Si0.5Ge0.5(100)-(2×1), with one H on each dimer atom, after replacing 4.9 H per nm² by I, 1.23 nm² cell
functional: r2SCAN+rVV10
remark: from a provisional projection; one random arrangement of the alloy
average ICOHP of intact back bonds to Ge and Si before modification, for surface Si that bonds to 1 added I: -5.31 eV
average ICOHP of intact back bonds to Ge and Si after modification, for surface Si bonded to 1 added I: -5.14 eV

molybdenum hemicarbide (Mo2C) (space group Pbcn, orthorhombic), H bound to the Mo vacancy
functional: RPBE on rescaled r2SCAN geometries
remark: not checked against measurements
log₁₀(N_vac/N_host) for a trapped H fraction of 0.5 at T = 100 °C: -4.0
log₁₀(N_vac/N_host) for a trapped H fraction of 0.5 at T = 400 °C: -2.3
log₁₀(N_vac/N_host) for a trapped H fraction of 0.5 at T = 800 °C: -1.6

a-InGaZnO (In:Ga:Zn = 2:1:1), O atom (bonded to 4 In at 2.15 to 2.45 Å), defect-free, quenched sample 4
functional: r2SCAN with semicore states
remark: such values missed their lab check; a learned potential made the glass
¹⁷O quadrupolar coupling constant C_Q: 2.73 MHz

reactant complex of the gas-phase oxidative addition Ir(acac) + H2O → IrH(acac)(OH), singlet; acac: acetylacetonate
functional: ωB97M-V//ωB97X-D3(BJ)
remark: not checked against measurements
ΔH(298 K) relative to separated reactants: -109.2 kJ mol⁻¹

substitutional Nb on the S site in freestanding 2H-WS2 monolayer
functional: hybrid DFT (HSE06)
remark: such sites, shapes and spins missed their lab check
net spin polarization N_↑ − N_↓ in the +1 charge state: 0.0 μ_B
d(Nb–W) to the nearest neighbour at q = +1: 2.57 angstrom
Bader (QTAIM) charge of the Nb atom, q = +1: 1.00 e
net spin polarization N_↑ − N_↓ in the 0 charge state: 1 μ_B
d(Nb–W) to the nearest neighbour at q = 0: 2.64 angstrom
Bader (QTAIM) charge of the Nb atom, q = 0: 0.92 e

Si in place of Cu at the Σ = 5 (310) symmetric tilt grain boundary (tilt axis [001]) in θ-CuAl2, one solute atom per 0.91 nm²
functional: DFT (r2SCAN)
remark: not checked against measurements
Rice-Wang embrittlement energy per solute atom, signed negative for embrittlers and positive for cohesion enhancers, solute at its lowest-energy site on either fracture surface: -0.96 eV
work of separation with solute minus that without, per area (solute at the most stable site of either fracture surface): -0.17 J/m^2
E_seg^FS (substitutional in bulk CuAl2 → lowest-energy site on either fracture surface, negative = bound): -0.99 eV

monoclinic hafnium(IV) oxide, Ti interstitial (Ti_i), net spin 0 μB at charge +4 and 1 μB at charge +3
functional: hybrid DFT (HSE06)
remark: such energies were too low in their lab check
Eem for electron capture at q = +4 (vertical, if radiative): 2.24 eV
vertical optical ionization energy, electron to the conduction band, initial charge state +3: 4.92 eV

polar orthorhombic (Pca21) Hf0.5Zr0.5O2, (111) film at -3% biaxial strain, one quasi-random Hf16Zr16O64 cell
functional: DFT (PBEsol)
remark: not checked against measurements
a: 5.171 angstrom
b-axis length: 4.985 angstrom
c lattice parameter: 5.011 angstrom